When As2CaO6 (space group P63/mcm, no. 193) is calculated with r2SCAN's bands and phonons, by Fröhlich's formula, the larger of the electron and hole Fröhlich coupling constants, using r2SCAN phonons is 5.6.
We ran r2SCAN+rVV10 on Po3Te2 (01-15) (space group R-3m, no. 166) and found that its work function φ is 4.7 eV.
We ran r2SCANh on SrNb2O4 (space group Pbcm) and found that its magnetic moment is 0.0 μ_B/atom.
When Ba10HgPtV6O24 (space group P-6) is calculated with r2SCAN+U, the mean atomic volume is 19 A^3/atom.
When HgLi2Se4Si (space group I-42m, no. 121) is calculated with HSE06, the theoretical min. direct gap is 2.30 eV.
We ran Boltzmann equation in PET-MAD, on a structure that the potential relaxed and DFT didn't on As2Cs2HfMo2O16Ti (space group P-1, no. 2) (temperature: 300) and found that its average fractional linewidth Γ/ω at T = 300 K from the phonon BTE with an ML potential is 10.86 %.
When Ba2BiGeO6 (space group Fm-3m, no. 225) is calculated with r2SCAN+rVV10, the formation energy per atom is -2.3 eV atom⁻¹.
When the (110) surface of TiTa5Re4 (space group P4/mmm) is calculated with r2SCAN, the E_surf is 3.2 J/m2.
When the (100) surface of RuTeSe (space group P213) is calculated with r2SCAN, the ionization potential is 5.1 eV.
We ran r2SCAN on In2Ir4Sn5Te6 (space group P1, no. 1) and found that its formation energy per atom is -0.4 eV atom⁻¹.
We ran r2SCAN+rVV10 on PtGeSe (space group Pca21) and found that its magnetic moment is 0.0 μ_B/atom.
When AcSSe (space group Pnma, no. 62) is calculated with G0W0 with spin-orbit coupling, the theoretical band gap is 1.1 eV.